DFT results

CuPdAu7 in P312 by revTPSS (remark: doubtful: it includes the strain energy of another functional's geometry) -> ΔE_mix vs. P-31m Pd2Au7 and P-31m Cu2Au7 -5.962 meV/atom